First-principles data

According to rev-vdW-DF2, SSeTa [No. 186] (remark: doubtful) has a N(E) within ~0.4 eV of E$_F$ of 0.629 states/eV per atom.
At the DFT-PBEsol level, Bi substituting for Ge in GeSi3O8 [Immm] (1 in 4) shows an a of 5.555 Å, a cell parameter along the b axis of 6.024 Å, a lattice parameter c of 6.149 Å, an average nearest-neighbor distance at the 6-coordinate dopant site of 2.098 Å and a ΔV$_{atom}$/V$_{atom}$ of 4.100 %.
According to DFT-r2SCAN, the Br$_{Se}$ defect (next to 3 Bi) in a sheet of Bi$_3$SbSe$_3$Te$_3$ (on 1 of 6 sublattice sites) has an a of 4.371 Å, a cell parameter along the b axis of 7.395 Å, a vertical distance between the top and bottom atoms of 7.320 Å, an average nearest-neighbor distance at the 3-coordinate dopant site of 3.085 Å and an areal strain based on area per atom of 2.925 %.
At the PBE+D3 level, the Pb$_{Al}$ defect (site 8 of 8) in ordered AlSe$_{0.875}$S$_{0.125}$ [No. 8] (on 1 of 16 sublattice sites) (remark: doubtful: it includes the strain energy of another functional's geometry) shows a substitution energy of 1.9 eV.
At the PBE+D3(BJ) level, a neutral W vacancy in WMoS4 [P-6m2] (under +3% of biaxial strain in the (0001) plane, 24-atom cell) shows a mean outward relaxation of the nearest neighbours around the defect of 0.038 Å and a largest displacement magnitude among host-lattice atoms of 0.085 Å.
According to DFT-PBEsol, CaPd$_2$Si$_2$ (100) [No. 139] (4.2 Å slab) has an average distance from each atom to its closest neighbor of 2.486 Å, a separation of the film's two opposite outermost atomic planes of 2.249 Å and a min. internuclear distance of 2.374 Å.
At the rigid-ion Morse (force field) level, ordered Sn$_{0.5}$Ge$_{0.5}$O$_2$ (100) [No. 113] (4.6 Å slab) shows a surface energy γ of 1.9 J m⁻².
According to DFT-r2SCAN, rock-salt CNb (001) [No. 225] (11.2 Å slab) has a surface energy γ of 1.5 J m⁻². In the lab, CNb (Fm-3m) shows a mean surface energy of 2.35 J/m².